{"formula": "Cu2Hg", "sg": "P-3m1, no. 164", "xc": "GGA-PBEsol", "formation energy [eV per atom]": 0.1}
{"formula": "defect chalcopyrite HgGa2Se4", "sg": "I-4", "xc": "GLLB-SC", "hole mass (harmonic mean over directions) [m_e]": 0.300}
{"formula": "Al2CuRh", "sg": "P4/mmm, no. 123", "xc": "r2SCAN+rVV10", "density of states within about 0.2 eV of the Fermi level [states/eV per atom]": 0.281, "mean Fermi velocity [10⁵ m/s]": 7.380}
{"formula": "HfBaCs2S4", "sg": "P-3m1, no. 164", "xc": "HSE", "computed band gap [eV]": 0.0}